Simulation summary

SrNb$_2$As$_2$ (I4/mmm) by r2SCAN => shear modulus 35.1 GPa, Young's modulus 92.5 GPa, Poisson ratio 0.32, density 6.34 g/cm³, hydrostatic bulk modulus 82.4 GPa, universal anisotropy index 1.2
CaCuSn (Imm2) by r2SCAN => calculated band gap 0.0 eV
Sc5SiO5 (C2/m) by r2SCAN => absorption of a small sphere in water (400 to 700 nm) 10 μm²/μm³, absorption of a small sphere in water (700 to 1350 nm) 9.8 μm²/μm³
C$_{12}$H$_{11}$CuIN$_3$O (P$\bar{1}$) by r²SCAN+rVV10 => field gradient Vzz (Cu) -4.83 ×10²¹ V/m², field gradient's asymmetry (Cu) 0.67, quadrupole coupling size (Cu) 25.7 MHz, highest NQR line (Cu) 13.8 MHz, field gradient Vzz (O) -15.4 ×10²¹ V/m², field gradient's asymmetry (O) 0.01
Pb$_2$CdI$_6$ (P$\bar{3}$1m) by r²SCAN+rVV10 shifted to the HSE06 gap => refractive index at long wavelengths 2.39, electronic permittivity 5.71, refractive index at 589 nm 2.56, birefringence at long wavelengths 0.069, birefringence at 589 nm 0.091, Abbe number 11
Ba$_3$MgGe$_2$ (Ibam) by r2SCAN => electron mass (along c) 0.25 m_e, electron mass (along a) 0.25 m_e, electron mass (along b) 1.2 m_e
Ti4AuC2 (Cmcm) by r2SCAN => electrons per atom (filled shells, Ti 3d) 2.8, band centre from the Fermi level (filled shells, Ti 3d) -2.18 eV, electrons per atom (filled shells, Au 5d) 9.4, band centre from the Fermi level (filled shells, Au 5d) -5.60 eV, electrons per atom (filled shells, C 2p) 3.4, band centre from the Fermi level (filled shells, C 2p) -3.16 eV
Y$_4$Ga$_2$O$_9$ (P2$_1$/c) by r2SCAN => shear modulus 65.7 GPa, Young's modulus 167 GPa, Poisson ratio 0.27, density 5.09 g/cm³, hydrostatic bulk modulus 123 GPa, universal anisotropy index 0.05
Y6CoPt2 (P21/c) by r2SCAN => states at the Fermi level 0.81 per eV per atom
C14H11CdClN4S (P-1) by HSE06 => calculated least direct gap 3.02 eV, calculated band gap with spin-orbit coupling 2.97 eV
Sc3ZrCo8 (R3m) by r2SCAN => formation energy -0.3 eV/atom
Nd$_2$Cu$_2$O$_2$SeS (P4mm) by r2SCAN => electron density of states mass 0.39 m_e, effective density of conduction states at 300 K 6.1e+18 per cm³, distance to the next conduction band 0.35 eV, hole mass 1.1 m_e, hole density of states mass 2.6 m_e, effective density of valence states at 300 K 1e+20 per cm³